Computed values

α-cristobalite SiO$_{2}$(101) surface with 4.9 single silanol groups per nm², gain peak (mostly the O-H stretch of weakly hydrogen-bonded OH bonded to Si) in the infrared difference spectrum (after less before, reacting groups only, field normal to the surface, 20 cm-1 line width) of the step O-HfI3* + H → O-HfI2* + HI (earlier: HfI4 binds at O-H and loses I as HI), 1.6 nm² cell | r2SCAN+rVV10 (remark: such values missed their lab check in r2SCAN+rVV10; the product may have lower forms) | wave number (harmonic): 3552 cm-1